Crystal & Space group & Theory & Bulk elastic modulus [GPa] \\
\hline
Ca2Co3Au & R-3m & HSE & 66 \\
La2Ge2S & R-3m & GGA-PBEsol & 76 \\
CaZnCl4 & I41/a & PET-MAD-S 1.6 (machine-learned potential) & 43 \\
MoNi2Al & P63/mmc & SevenNet-0 (machine-learned potential) & 166 \\
BaAg2ZnSn & Imm2 & PET-OMat-S (machine-learned potential) & 45 \\
TaVIr6Al4 & I4/mmm & SOGGA & 273 \\
MgCd2STe2 & I-4m2 & LDA & 50 \\
HfTi2Pt4As4 & I-42m & PET-MAD-S 1.6 (machine-learned potential) & 130 \\
Mg8NiRh3 & C2/m & SevenNet-l3i5 (machine-learned potential) & 69 \\
Ir2Ga3 & P-3m1 & HSE & 189 \\
Rb2YbCl4 & I4/mmm & PET-OMat-S (machine-learned potential) & 19 \\
Zr4Si4Se3S & I4mm & GGA-PBEsol & 113 \\
In2Ga2TeSe2S & Cm & HSE06+D3(BJ) & 32 \\
Cu4SnSb & R-3m & PET-OMAD-S (machine-learned potential) & 96 \\
Mg3Rh3Ge & R-3m & PET-MAD-S 1.6 (machine-learned potential) & 115 \\
AgHgSc2Au4Si4 & Imm2 & PET-MAD-S 1.6 (machine-learned potential) & 96 \\
Sr3SiO & Imma & MACE-MPA-0 (machine-learned potential) & 50 \\
Cu2InGaO4 & P2/m & PET-OMAD-S (machine-learned potential) & 146 \\
LaYIrPd & F-43m & PET-OMat-S (machine-learned potential) & 94 \\
LaY2F3At6 & Cm & PET-MAD-S 1.6+D3(BJ) (machine-learned potential) & 23 \\
NbSi2C3 & Imm2 & HSE & 216 \\
Cs3NaTe & Pm-3m & SOGGA & 7 \\
CaAg4P2 & Cmmm & HSE & 81 \\
K2YO6Br & Fm-3m & GGA-PBEsol & 123 \\